Simulation summary

r2SCAN predicts that Pb$_{2}$SbBr [P3m1] (biaxial ε$_{∥}$ = +0.75%, (0001) plane) has a lattice parameter a of 4.573 angstrom, a length of lattice vector c of 8.599 angstrom, a crystallographic density D$_{x}$ of 6.570 g/cc, an avg. NN distance r$_{NN}$ of 3.107 angstrom, a shortest bond length from Br to its first coordination sphere of 3.145 angstrom and a longest Br–neighbour distance in the first coordination sphere of 3.486 angstrom.